Calculated properties

formula, symmetry, system, functional, remark, result
nonpolar orthorhombic Pbcn Hf0.5Zr0.5O2 co-doped with 3.12% Y on the cation sublattice and 1.56% F on the anion sublattice, -, "stress-free, one quasi-random Zr16Hf15YO63F cell", r2SCAN+rVV10, -, average Bader charge of Y 2.28 e; average Bader charge of Hf 2.74 e; average Bader charge of Zr 2.70 e; average Bader charge of O -1.36 e; average Bader charge of F -0.82 e
the reaction SiHOC(CF3)(CHC(CF3)(O))* → hfac* + SiH* on Ir(100), -, hfac: hexafluoroacetylacetonate, rev-vdW-DF2, -, "d(O–Si) at the transition state for the bond being cleaved 1.81 Å; imaginary frequency of the transition state (magnitude, rigid slab) 100 cm^-1; q_ads(TS), net Bader charge -0.01 e; ΔZPE‡ (forward) -0.04 eV"
"amorphous mixed oxide of indium, gallium and zinc in the atomic proportions 3:1:1", -, "In atom (bonded to 6 O; 3.98 Å from the defect) at an O vacancy (charge 0; the missing O was bonded to 1 In and 2 Ga; nearest metals In at 1.4 Å, Ga at 1.8 Å, Ga at 2.3 Å, In at 3.5 Å and In at 3.5 Å)", HSE06 on r2SCAN geometries, "such values missed their lab check, which had only other elements; a learned potential made the glass; it may ionize in a larger cell", QCC C_Q for In-115 -176 MHz
gaseous Sn(OMe)3, -, name: trimethoxotin, G0W0@ωB97X-D3(BJ)//ωB97X-D3(BJ), not checked against measurements, "binding energy of occupied level 7, counted from the highest, with levels of like energy grouped 12.0 eV; binding energy of occupied level 8, counted from the highest, with levels of like energy grouped 12.4 eV; binding energy of occupied level 9, counted from the highest, with levels of like energy grouped 14.6 eV; binding energy of occupied level 10, counted from the highest, with levels of like energy grouped 14.7 eV; binding energy of occupied level 11, counted from the highest, with levels of like energy grouped 15.3 eV; binding energy of occupied level 12, counted from the highest, with levels of like energy grouped 15.6 eV"
the aqueous cleavage of the Ge-Ge bond of GeH2(GeH3)-GeH3 (a cluster model of germanium) by F⁻, -, "2 further explicit waters, etchant at 1 mol/L, direct path with no adduct", r2SCAN-D4/SMD//B3LYP-D4, this method missed its lab check; the change with temperature is unreliable; ωB97M-V's barriers for Ge and SiGe are far above those from measured etch rates, log10 of the pseudo-first-order Eyring rate constant per bond in s⁻¹ at 80 °C and 1 mol/L etchant -7.7
the aqueous cleavage of the Sc-O bond of Sc(OH)F(H2O)-OSc(OH)2(H2O) (a cluster model of Sc2O3) by HF, -, "3 further explicit waters, etchant at 1 mol/L, a path on which the metal first binds the new group", LC-ωPBE-D3(BJ)/SMD//B3LYP-D4, "this method missed its lab check; includes the metal's uptake of water; the metal may hold too few waters; forms with a further bridge, which can be much lower, were left out", "ΔG of the reactant complex vs. separated reactants (25 °C) -86.6 kJ mol⁻¹; Gibbs energy of activation Δ‡G for TS1 measured from the isolated reactants (formation of the Sc-F bond, 25 °C) -65.6 kJ mol⁻¹; ΔG(separated reactants → intermediate) at 25 °C, with the bond still intact and a new ligand other than water on the metal -126.5 kJ mol⁻¹; Gibbs free energy of TS2 (Sc–O bond cleavage) relative to the separated reactants at 25 °C -81.1 kJ mol⁻¹; ΔG_PC relative to isolated reactants (T = 25 °C) -96.8 kJ mol⁻¹"
N5Ta4, I4/m, La_i migration, r²SCAN, not checked against measurements; a lower path may be missing, "migration energy along [001] 5.14 eV; upper bound on the barrier to 3D long-range migration, E_m 5.38 eV; solution energy at the highest saddle point, relative to bulk La 7.73 eV"
4H-SiC(0001) passivated by one H per top Si atom, -, "reaction Si-H* + WF6 → Si-WF5* + HF (ligand exchange on a hydrogen-ended surface), 0.98 nm² cell", HSE06-D3(BJ)//r2SCAN+rVV10, on the hexagonally stacked one of this polytype's two terraces, "slab ε_LUMO referenced to the vacuum level (after the step, any evolved gas removed) -4.62 eV"
Al2O3/Al0.25Ga0.75N(0001), -, Al atom (bonded to 4 N at 1.89 to 1.92 Å; 3.7 Å from the defect's centre; 4.1 Å into the Al0.25Ga0.75N from the interface at the N face (000-1) of Al0.25Ga0.75N) at interstitial H (charge +1; 5.4 Å into the Al0.25Ga0.75N from the interface at the N face (000-1) of Al0.25Ga0.75N) in a stack, PBEsol ΔSCF on HSE06 geometries, atoms' shifts narrowly missed their lab check; one small model of the interface; the glass has partly ordered; the frozen core made Al's shifts 12% off in test molecules, Al 2p binding energy minus its average over interior sites of the Al0.25Ga0.75N without the defect 0.42 eV; ΔE_init(Al 2p) relative to the mean binding energy inside defect-free Al0.25Ga0.75N 0.39 eV; core-hole screening term in the aluminum 2p photoemission shift from the mean line inside the Al0.25Ga0.75N before the defect is introduced 0.03 eV
amorphous indium-gallium oxide (2:1 In:Ga), -, "random O atom, defect-free", LAK with a full core hole on r2SCAN geometries, such values missed their lab check; a learned potential made the glass, "highest O K-edge XAS centroid among 64 sites (528–548 eV window, 1 eV broadening, aligned to the experimental peak of ZnO) 538.95 eV; 1σ spread of the O K-edge absorption centroid over 64 sites 0.26 eV; mean O K-edge absorption centroid energy of the 10 O atoms bonded to 2 In and 1 Ga (window 528–548 eV, broadening 1 eV, energy scale calibrated to the measured peak of ZnO) 538.42 eV; mean O K-edge absorption centroid energy of the 10 O atoms bonded to 2 In and 2 Ga (window 528–548 eV, broadening 1 eV, energy scale calibrated to the measured peak of ZnO) 538.55 eV; centre of gravity of the oxygen K-edge absorption spectrum over 528–548 eV, with 1 eV broadening and calibration to the measured peak of ZnO, averaged across the 7 sites with 3 In as bonded neighbours 538.26 eV; mean O K-edge absorption centroid energy of the 18 O atoms bonded to 3 In and 1 Ga (window 528–548 eV, broadening 1 eV, energy scale calibrated to the measured peak of ZnO) 538.38 eV"
H-covered Ge(100)-(2×1) at 1 ML (one H per dimer atom), -, "reaction Ge-H* + ZnEt2 → Ge-Et* + ZnHEt (ligand's swap with surface hydrogen), 1.28 nm² cell", ωB97M-V//r2SCAN+rVV10, not checked against measurements, "pre-reaction adsorption energy, negative when bound -0.61 eV; reaction energy from separated reactants to separated products -0.27 eV; ΔE_rxn from the separated reactants to the separated products, at the most favourable site found -0.34 eV; reaction energy from separated reactants to adsorbed products, before desorption -0.77 eV; product desorption energy 0.50 eV"
reaction RhCp(CO)2* → RhCp(CO)* + CO* on Rh(100), -, -, optB88-vdW//rev-vdW-DF2, "this method puts whole depositions too far uphill; an adsorbate's ring lies on the surface, and has nearly left its metal; a ligand is bound by another atom than usual", ΔE_rxn (species adsorbed separately) -0.39 eV
elemental silicon-I, -, "Pt substitutional adjacent to a Se substitutional, charge +1, spin 1/2, about C1 symmetry, nucleus: Si with 4 Si at 2.35 to 2.36 Å, 3.87 Å from the atom with the most spin", PBEsol on HSE06 geometries, sensitive to the k-mesh, spin-up minus spin-down electron count in the atom's Voronoi cell 0.026 electrons
SiHCl2 on the Ni/Si-terminated NiSi(010) surface (b < a < c setting), -, -, r2SCAN+rVV10//rev-vdW-DF2, "the same calculation in rev-vdW-DF2 missed its lab check; some starts fell apart, so it may be short-lived", "E_form (ref. HCl(g), SiH4(g), H2(g)) -2.95 eV"
Al3Zr (zirconium trialuminide), I4/mmm, "self-supporting film (orientation (101), thickness 0.83 nm), D023 structure, 17 atomic layers, both faces Al-terminated and cut 0.49 Å above the next Al layer, 300 K, current along [1-1-1]", r²SCAN, not checked against measurements, conductance per unit width in the ballistic limit (Fermi energy shifted by -0.2 eV) 3.48 G₀/nm; conductance per unit width in the ballistic limit (Fermi energy shifted by -0.1 eV) 3.35 G₀/nm; conductance per unit width in the ballistic limit (Fermi energy shifted by +0.1 eV) 3.50 G₀/nm; conductance per unit width in the ballistic limit (Fermi energy shifted by +0.2 eV) 3.89 G₀/nm
c-indium sesquioxide, -, "N atom occupying an O lattice site, net spin 1 μB at charge 0 and 0 μB at charge -1", HISS, "the host also self-traps holes; such barriers missed their lab check, and real ones can be far lower", classical hole capture barrier at charge -1 from the configuration coordinate diagram 0.80 eV; hole capture barrier from Marcus theory (initial charge state -1) 0.36 eV
ordered Hf0.5Zr0.5O2, Pc, "Y atom occupying a Zr lattice site, polar orthorhombic phase, Hf and Zr in alternate (001) planes, charge 0, spin 1/2, about C1 symmetry, nucleus: O with 2 Hf at 2.05 to 2.28 Å and 1 Zr at 2.18 Å, 2.39 Å from the atom with the most spin", HSE06, "a lower, rearranged state exists", isotropic hyperfine parameter a for ¹⁷O -36.1 MHz; ¹⁷O anisotropic hfi parameter (A∥ − a)/2 -43.6 MHz; ¹⁷O quadrupole coupling constant -4.34 MHz; EFG asymmetry parameter η 0.44; spin-up minus spin-down electron count in the atom's Voronoi cell 0.265 electrons; s contribution to the site's PAW-sphere spin magnetisation 0.006 electrons
glassy GeSe2, -, "reaction Ge-Se + H2S → Ge-SH + H-Se of one molecule with one Ge-Se bond, at one 2.38 Å bond picked for a low product, with the attacked Ge bonded to 4 Se, and the leaving Se to 2 Ge at an angle of 81° to the bond, at the transition state", r2SCAN+rVV10, a learned potential made the glass, partial-Hessian imaginary frequency (remaining host atoms fixed) 156 cm^-1; Ge(attacked)–Se(leaving) distance 3.07 Å; r(Ge_attacked–S_molecule) 2.49 Å; distance between the S of the molecule and the transferred H 1.40 Å; leaving Se–transferred H separation 2.20 Å
α-cristobalite SiO2(101) with 4.9 single silanols per nm², -, "O atom (in a molecule with no bond to the surface; bonded to H and C; accepting an H bond from O, donating an H bond to O; one of 2 alike) of intact adsorbed ethylene glycol, coverage 0.61 per nm²", r2SCAN+rVV10, -, O–H bond length 0.97 Å; O–C bond length 1.43 Å; r(H···A) as hydrogen-bond acceptor from O–H 1.62 Å; hydrogen-bond distance from the donated H to the O acceptor 1.98 Å; z coordinate relative to the highest non-hydrogen atom of the slab without adsorbate 1.5 Å
wurtzite gallium(III) nitride, P63mc, "Ca atom occupying a Ga lattice site adjacent to a Ge atom occupying a Ga lattice site, charge +1, spin 1/2, about C1 symmetry, nucleus: Ca with 4 N at 2.19 to 2.27 Å, part of the defect, 2.25 Å from the atom with the most spin", PBEsol on HSE06 geometries, the isotropic part lacks core polarization, A_iso(⁴³Ca) 3.22 MHz; anisotropic ⁴³Ca hyperfine constant b (A∥ = a + 2b) -4.90 MHz
bilayer of GaSe-type In2SSe (S-In-In-Se from the bottom) sliding from AbbA BaaB to AbbA CbbC stacking, -, "sites lettered from the bottom, anions in capitals", optB86b-vdW, not checked against measurements, in-plane lattice parameter a constrained to the monolayer value 3.945 Å; change in the electrostatic potential offset (upper vacuum plateau minus lower) 11.3 mV; switchable P_2D (half the absolute change in vertical dipole per area) 0.050 pC/m
"amorphous mixed oxide of indium, gallium and zinc in the atomic proportions 2:1:3", -, "Zn atom (bonded to 4 O; 3.85 Å from the defect) at an O vacancy holding two H (charge 0; as two H on metals; the missing O was bonded to 3 In and 1 Zn; nearest metals In at 2.0 Å, Zn at 2.3 Å, In at 2.5 Å, In at 2.5 Å and Zn at 2.6 Å)", r²SCAN, not checked against measurements; a learned potential made the glass; with the core hole its sign may differ, initial-state Zn 1s core-level binding energy shift relative to the Zn average in the defect-free film -0.08 eV; change in the atom's initial-state Zn 1s binding energy on introducing the defect 0.01 eV
Si-site P complexed with H in the vicinity of the interface between SiO2 and basal-plane 4H-SiC, -, "5.8 Å into the 4H-SiC from interface 1, the Si face, (0001), of 4H-SiC against SiO2", r²SCAN, one site in one model; the passivant doesn't stay bonded at the defect; not checked against measurements, "ΔE_b (positive if bound) with respect to H_i 7.0 Å deep in the 4H-SiC, E_F = E_VBM(4H-SiC) -0.38 eV; E_b (positive = bound) vs. H_i at 7.0 Å depth in 4H-SiC, E_F = (E_V + E_C)/2 of 4H-SiC 0.24 eV; dissociation energy to interstitial H 7.0 Å inside the 4H-SiC, Fermi level at the bottom of the 4H-SiC conduction band 0.42 eV"
SiO2 on Si0.75Ge0.25(110) strained to Si, -, "Si dangling bond (backed by three Si, a centre of the Pb family) with N in place of the Si near the interface, 1.0 Å into the Si0.75Ge0.25 from interface 1", r²SCAN, one site in one model; one charge is only metastable; the same calculation in HSE06 missed its lab check, "ε(0/-2) − E_VBM, Si0.75Ge0.25 1.28 eV"